DFT results

gas-phase DEA channel ScCl<sub>2</sub>(SH) + e⁻ → ScCl<sub>2</sub> + SH⁻; CCSD(T)//ωB97X-D3(BJ) (remark: not checked against measurements); thermochemical threshold energy at 0 K: 1.99 eV
CHNH<sub>2</sub>(ads) → CNH<sub>2</sub>(ads) + H(ads) on Si-terminated NbSi<sub>2</sub>(10-12); harmonic transition-state theory on RPBE//rev-vdW-DF2 (remark: the surface itself rearranges); log10 of the forward rate constant in s⁻¹ (200 °C): 6.3; log10 of the forward rate constant in s⁻¹ (300 °C): 7.5; log10 of the forward rate constant in s⁻¹ (400 °C): 8.4; log10 of the backward rate constant in s⁻¹ (300 °C, per site at unit coverages): 6.6
amorphous mixed oxide of indium, gallium and zinc in the atomic proportions 2:1:1, O atom (bonded to 1 In, 1 Ga and 1 Zn; 3.07 Å from the defect) at an O vacancy (charge +2; the missing O was bonded to 1 In and 2 Ga; nearest metals Ga at 2.3 Å, In at 2.5 Å, Ga at 2.6 Å, In at 3.1 Å and In at 3.6 Å); r2SCAN (remark: not checked against measurements; a learned potential made the glass; without the cell's charged background, about 0.2 eV higher per unit of positive charge; with the core hole its sign may differ); initial-state O 1s binding-energy shift (relative to its element's mean in the defect-free film): 0.26 eV; initial-state O 1s binding-energy shift (relative to the same atom without the defect): -0.09 eV
zircon-type HfSiO<sub>4</sub>, hafnium vacancy, net magnetization 0 μB (q = -2), 1 μB (q = -3); r2SCAN (remark: a lower electronic state was found; one charge is never the lowest (negative U); less sure for a partly filled level; the carrier changes its orbital on the way; one vibration describes it poorly; such barriers missed their lab check, and real ones can be far lower); classical capture barrier from the configuration-coordinate curves (electron capture at charge -2): 0.01 eV
W in #229, W-site Pt impurity at the edge dislocation (b = 1/2⟨111⟩), b = 1/2⟨111⟩, ξ ∥ ⟨112⟩, (110) glide plane, defect repeated periodically every 7.7 Å along the line; RPBE on PBEsol geometries (remark: the same calculation in r2SCAN missed its lab check); binding energy to the dislocation (positive if they attract): 1.42 eV
clean Cu(111), bis(diethylamino)silane adsorbed, 1.48 nm² supercell; transition-state theory on optB88-vdW//r2SCAN+rVV10 (remark: not checked against measurements); Arrhenius activation energy of molecular desorption (250 °C): 1.17 eV; log10 of the rate constant of molecular desorption in s⁻¹ (150 °C): 6.0; log10 of the rate constant of molecular desorption in s⁻¹ (250 °C): 8.7; log10 of the rate constant of molecular desorption in s⁻¹ (350 °C): 10.5; log10 of the rate constant of molecular desorption in s⁻¹ (450 °C): 11.8
pair of neutral B and Te atoms in vacuum, head-on approach along the lowest potential curve found, at the stated c.m. energy; scalar-relativistic CCSD(T) (remark: not checked against measurements); distance of closest approach (at 1000 eV): 0.4067 Å; distance of closest approach (at 3000 eV): 0.2562 Å
the reaction MoO(CH3)Cl2* + H* → MoOCl2* + CH4* on Mo(110); rev-vdW-DF2 (remark: this method puts whole depositions too far uphill; a bond is so stretched that an adsorbate may be little more than its pieces); reaction energy (each species adsorbed separately): 0.41 eV